First-principles data

compound  symmetry  case  functional  result
SnSi5  P21/m  neutral Sn vacancy defect, cell size N_atoms = 24  mBJ  computed energy separation between the highest filled and lowest empty states 0.000 eV
CdHgSSe  P3m1  I-on-Se substitution, site fraction 1/9  DFT-LDA  computed energy separation between the highest filled and lowest empty states 0.000 eV
ZrSe2 (zirconium diselenide)  P21/c  Nb-on-Zr substitution, 25% Nb-doped  DFT-LDA  computed energy separation between the highest filled and lowest empty states 0.000 eV
chalcopyrite silver indium sulfide  I-42d  Pt-on-Ag substitution, site fraction 1/8  DFT (PBEsol)  computed energy separation between the highest filled and lowest empty states 0.000 eV
hexagonal-diamond germanium  -  substitutional Sn dopant, site fraction 1/36  WC  computed energy separation between the highest filled and lowest empty states 0.000 eV
Si3Ge2Sn  P3m1  neutral Ge vacancy defect (site 1 of 2), cell size N_atoms = 24  r2SCAN meta-GGA  computed energy separation between the highest filled and lowest empty states 0.000 eV
SnSi3Ge4  P-43m  Sb-on-Si substitution, site fraction 1/12  DFT (PBEsol)  computed energy separation between the highest filled and lowest empty states 0.000 eV
PbSb2O3S3  Cm  Ge substituting for Sb, 1 in 6  HSE06@PBE  computed energy separation between the highest filled and lowest empty states 1.255 eV; total spin moment per cell 1 μ_B; largest atomic spin magnetic moment 0.273 μ_B
RbNa2BO3  Pmmn  H-on-O substitution (5-fold site), 8.33% H-doped  DFT (PBE)  computed energy separation between the highest filled and lowest empty states 0.000 eV
CrO3 (chromium trioxide)  Ama2  Cl-on-O substitution (site 2 of 3), site fraction 1/24  r2SCAN meta-GGA  computed energy separation between the highest filled and lowest empty states 1.283 eV
AgInAsCl  I212121  -  AM05  computed energy separation between the highest filled and lowest empty states 0.198 eV
Sn3GeSi2N8  Pm  C-on-N substitution (site 2 of 8), 12.5% C-doped  HSE06 hybrid DFT  computed energy separation between the highest filled and lowest empty states 0.000 eV
GeSiO4  C2221  N-on-O substitution (site 1 of 2), site fraction 1/16  HSE06@PBE  computed energy separation between the highest filled and lowest empty states 3.047 eV; total spin moment per cell 1 μ_B; largest atomic spin magnetic moment 0.297 μ_B
Y2Sc3AlN6  P3m1  neutral Y-on-Sc antisite defect (site 3 of 3), cell size N_atoms = 36  RPBE  computed energy separation between the highest filled and lowest empty states 0.054 eV
CaMg7Si4  P-43m  Bi-on-Mg substitution (site 1 of 3), site fraction 1/14  revPBE+D3(BJ)  computed energy separation between the highest filled and lowest empty states 0.000 eV
InGa3AlAs5  Cm  neutral Al-on-Ga antisite defect (site 2 of 3), cell size N_atoms = 30  DFT (PBE)  computed energy separation between the highest filled and lowest empty states 0.064 eV
SiGe7  Amm2  Al substituting for Ge (site 2 of 5), 1 in 28  DFT (PBE)  computed energy separation between the highest filled and lowest empty states 0.000 eV
Ge7Si3  Cm  neutral Ge vacancy defect (site 6 of 7), cell size N_atoms = 30  DFT (PBE)  computed energy separation between the highest filled and lowest empty states 0.000 eV
GeSi3  P-4m2  Sb-on-Ge substitution, site fraction 1/8  DFT (PBEsol)  computed energy separation between the highest filled and lowest empty states 0.000 eV
stannite copper zinc germanium selenide  -  Hg-on-Cu substitution, site fraction 1/8  DFT (PBE)  computed energy separation between the highest filled and lowest empty states 0.000 eV
BiSbTe3  P-1  -  PBE+D3(BJ)  computed energy separation between the highest filled and lowest empty states 0.144 eV
Hf2ZrSe6  R-3  -  optB86b-vdW  computed energy separation between the highest filled and lowest empty states 0.168 eV
PbCdSeTe  R3m  neutral Te vacancy defect, cell size N_atoms = 28  DFT-LDA  computed energy separation between the highest filled and lowest empty states 0.000 eV
BiSb3Se2Te4  P1  neutral Te vacancy defect (site 1 of 4), cell size N_atoms = 30  DFT-LDA  computed energy separation between the highest filled and lowest empty states 0.197 eV; computed largest spacing between adjacent energy levels near the Fermi level 0.214 eV